Calculated properties

Within r²SCAN, ordered Sc₀.₇₅In₀.₂₅N (space group I4/mmm, tetragonal) (P = 4.5 GPa) is found to have a calculated energy band gap of 0.95 eV.